* V_O + H near the interface of o-Hf$_{0.5}$Zr$_{0.5}$O$_2$(100) on amorphous SiO$_2$, depth into orthorhombic Hf$_{0.5}$Zr$_{0.5}$O$_2$ from interface 1: 1.8 Å: HSE06 (remark: one site in one model; this method missed its lab check) ε(+1/-1) − E$_{VBM}$ (orthorhombic Hf$_{0.5}$Zr$_{0.5}$O$_2$) 4.73 eV